Simulation summary

formula	system	functional	remark	result
amorphous SiO2 surface bearing 4.1 OH groups per nm²	(ethylcyclopentadienyl)(pyrrolyl)ruthenium adsorbed on a full inhibitor layer of bis(dimethylamino)dimethylsilane (bound by SiMe2(NMe2)2 + H* → SiC4H12N* + C2H7N; 2.1 per nm²), slab cell with a surface area of 1.45 nm²	HSE06-D3(BJ)//r²SCAN+rVV10	not checked against measurements; one patch of a glass that a learned potential made; the slab has a lower form	adsorption energy for molecular (undissociated) adsorption, negative if favorable -0.73 eV
surface reaction MoO2Cl(ads) → MoO2(ads) + Cl(ads) on the Mo/N-terminated (001) plane of β-Mo2N	-	optB88-vdW//rev-vdW-DF2	this method puts whole depositions too far uphill	ΔEr (each adsorbed species calculated separately) -0.34 eV
amorphous Al2O3 surface bearing 7.2 OH groups per nm²	reaction [C5H7O2]* + Mo(C6H6)2 → [C5H7O2]Mo(C6H6)* + C6H6 at a full inhibitor layer of acetylacetone (enol) (bound by Hacac + OH* → C5H7O2* + H2O; 3.6 per nm²), slab cell with a surface area of 1.11 nm²	optB88-vdW//r²SCAN+rVV10	not checked against measurements; from a constrained structure, not a true saddle; one patch of a glass that a learned potential made; the slab has a lower form; the top may be a constrained point on the way into the layer; the true top may be higher	activation energy from the adsorbed state 1.75 eV
4H-SiC	tungsten at an interstitial site	r²SCAN with HSE06 band edges	a lower state may be missing; a charge may not be stable	maximum stable charge state 4 e